DFT results

When orthorhombic BiInS3 (Ama2) is calculated with r2SCAN meta-GGA, the refractive indices for light polarised (along a) is 3.047, the refractive indices for light polarised (along b) is 2.518 and the refractive indices for light polarised (along c) is 2.906.
We ran r2SCAN meta-GGA on TlSbP2S6 (P21) and found that its refractive indices for light polarised (along b) is 2.497, its refractive indices for light polarised (at θ = 61° from z and φ = 180° from x) is 2.533 and its refractive indices for light polarised (at θ = 29° from z and φ = 0° from x) is 2.687.
We ran r2SCAN meta-GGA on trigonal BiPdSbO6 (P312) and found that its refractive indices for light polarised (across c) is 2.669 and its refractive indices for light polarised (along c) is 2.528.
When BiScIn2O6 (R3) is calculated with r2SCAN meta-GGA, the refractive indices for light polarised (across c) is 2.273 and the refractive indices for light polarised (along c) is 2.206.
When tetragonal CuMg2GaS4 (I-42m) is calculated with r2SCAN meta-GGA, the refractive indices for light polarised (across c) is 2.317 and the refractive indices for light polarised (along c) is 2.214.
When NbOBr3 (P-421m) is calculated with r²SCAN and r²SCAN+rVV10, the refractive indices for light polarised (across c) is 2.158 and the refractive indices for light polarised (along c) is 2.139.
When ZnGa4As4S (R3m) is calculated with r2SCAN meta-GGA, the refractive indices for light polarised (across c) is 3.206 and the refractive indices for light polarised (along c) is 3.111.
We ran r2SCAN meta-GGA on AgAlTeSe (Cc) and found that its refractive indices for light polarised (at θ = 20° from z and φ = 180° from x) is 2.593, its refractive indices for light polarised (along b) is 2.647 and its refractive indices for light polarised (at θ = 70° from z and φ = 0° from x) is 2.652.
When trigonal ordered Mg0.5Zn0.5O (P3m1) is calculated with r2SCAN meta-GGA, the refractive indices for light polarised (across c) is 1.905 and the refractive indices for light polarised (along c) is 1.941.
When tetragonal AgInGeSe4 (I-4) is calculated with r²SCAN and r²SCAN+rVV10, the refractive indices for light polarised (across c) is 2.655 and the refractive indices for light polarised (along c) is 2.678.
When monoclinic AsS2 (C2) is calculated with r2SCAN meta-GGA, the refractive indices for light polarised (along z) is 2.283, the refractive indices for light polarised (along b) is 2.723 and the refractive indices for light polarised (along a) is 3.003.
We ran r²SCAN and r²SCAN+rVV10 on MgHgSeS (R3m) and found that its refractive indices for light polarised (across c) is 2.632 and its refractive indices for light polarised (along c) is 2.438.
We ran r2SCAN meta-GGA on triclinic CaAl2Si6O16 (P1) and found that its refractive indices for light polarised (at θ = 64° from z and φ = 10° from x) is 1.509, its refractive indices for light polarised (at θ = 82° from z and φ = −84° from x) is 1.518 and its refractive indices for light polarised (at θ = 28° from z and φ = 170° from x) is 1.530.
When Ca4SbAsO (I4mm) is calculated with r2SCAN meta-GGA, the refractive indices for light polarised (across c) is 2.713 and the refractive indices for light polarised (along c) is 2.639.
We ran r²SCAN and r²SCAN+rVV10 on orthorhombic AlPSe2S2 (P222) and found that its refractive indices for light polarised (along a) is 2.067, its refractive indices for light polarised (along b) is 2.132 and its refractive indices for light polarised (along c) is 2.005.
We ran r2SCAN meta-GGA on monoclinic AlPO4 (aluminum phosphate) (P21) and found that its refractive indices for light polarised (at θ = 72° from z and φ = 180° from x) is 1.446, its refractive indices for light polarised (at θ = 18° from z and φ = 0° from x) is 1.447 and its refractive indices for light polarised (along b) is 1.449. As measured, AlPO4 (phase not stated) has a refractive index of 1.5369 (single crystal, at 400 nm, in the basal plane, 298 K).